formula  system  method  remark  result
gaseous SnF(NH2)3⁻  doublet, anion of: triamidofluorotin  ωB97X-D3(BJ)  -  Sn Hirshfeld charge 0.32 e; F Hirshfeld charge -0.43 e; Hirshfeld charge of the most electron-rich amido ligand -0.31 e; highest charge on a coordinated NH₂ group from Hirshfeld population analysis -0.29 e; Hirshfeld atomic spin population of tin 0.57; Hirshfeld atomic spin population of fluorine 0.10
an extra O atom in amorphous Ta50C25N25  mean over cells, without zero-point energy  r2SCAN meta-GGA  not checked against measurements; a most stable site has a host atom moved to another place, and a lower one may have been missed; a learned potential made the glass  ΔE$_{sol}$ per atom from triplet O$_2$(g) at the lowest-energy site -3.89 eV